## Hf$_2$ZrPt$_3$Al$_3$ (space group Amm2, no. 38)
rev-vdW-DF2 results
calculated bandgap: 0.0 eV

## Ni$_3$CuAl$_4$ (space group Pmmm, no. 47), neutral Al vacancy (V$_{\mathrm{Al}}$) (next to 4 Cu and 4 Ni), 32-atom simulation cell
DFT (r2SCAN) results
electronic density of states near the Fermi level (within about 0.4 eV): 0.364 states/eV per atom

## Sc$_4$AgCu (space group P4/mmm, no. 123), (110) face, 4.6 Å slab
DFT (r2SCAN) results
average nearest-neighbor distance ⟨d$_{NN}$⟩: 2.682 angstrom
slab thickness between the outermost nuclei: 2.320 angstrom
min. internuclear distance: 2.568 angstrom

## Pd$_2$PtSn$_2$ (space group Cmc2$_1$, no. 36)
r2SCAN-L results
electronic density of states near the Fermi level (within about 0.2 eV): 0.340 states/eV per atom

## Pd$_4$Cu$_5$ (space group Immm, no. 71), neutral Cu vacancy (V$_{\mathrm{Cu}}$) (next to 8 Cu and 4 Pd), 27-atom cell, Cu-rich growth conditions
DFT-PBEsol results
E$_f$: 1.4 eV

## WCr$_5$ (space group C2/m, no. 12), (100) face, 8.6 Å slab
optPBE-vdW results
vacuum work function: 4.4 eV

## In$_4$Al$_3$Sb$_7$ (space group Cm, no. 8), Sn on the Sb site (Sn$_{\mathrm{Sb}}$) (site 5 of 7), site fraction 1/21
hybrid DFT (HSE06) results
calculated gap between the highest occupied and lowest unoccupied levels: 0.000 eV

## Mg$_2$Al$_2$Se$_5$ (space group P-3m1, no. 164), sheet, 1L
r2SCAN+D3(BJ) results
conduction band minimum below the vacuum level: 3.1 eV

## CrTaC$_2$ (space group R-3m, no. 166), Mn on the Cr site (Mn$_{\mathrm{Cr}}$), x_Mn = 25%
TM results
electronic density of states near the Fermi level (within about 0.4 eV): 0.421 states/eV per atom
spin polarization near the Fermi level: 17.35 %
total magnetization of the cell: 7.731 Bohr magnetons
largest local spin magnetic moment μ$_{spin}$: 2.247 Bohr magnetons

## Ag$_3$Sn$_4$ (space group C2/m, no. 12), (001) face, 5.5 Å slab
DFT-PBEsol results
electronic density of states near the Fermi level (within about 0.2 eV): 0.505 states/eV per atom

## Y6PdCu5 (space group Cmmm), (010) surface, 21.8 Å film
hybrid DFT (HSE06) results
electronic density of states near the Fermi level (within about 0.2 eV): 0.571 states/eV per atom

## Mg2NbPd3 (space group P4/mmm), (110) surface, 6.2 Å film
PET-MAD-S 1.6 (machine-learned potential) results
E$_{surf}$: 1.6 J m-2